Calculated properties

r²SCAN run on Ti-Al compound TiAl3 in I4/mmm, No. 139, V_Al–N complex, lowest-energy Al site, N coordinated by 3 Al and 2 Ti (remark: not checked against measurements) finished: interstitial N–vacancy binding energy without zero-point correction (positive = attractive) = 1.05 eV, E_b of interstitial N to the vacancy (with ZPE, E_b > 0 for attraction) = 1.05 eV
RPBE on rescaled r2SCAN geometries run on Pt-Al compound PtAl2 in Fm-3m, No. 225, V_Al–N complex, N coordinated by 4 Al, one Pt displaced from its lattice site onto the Al sublattice (remark: not checked against measurements; a lower, broken-up form of the interstitial isn't counted) finished: interstitial N–vacancy binding energy without zero-point correction (positive = attractive) = 0.83 eV, vacancy trap binding energy for the nitrogen interstitial (attraction positive, r2SCAN ZPVE included) = 0.83 eV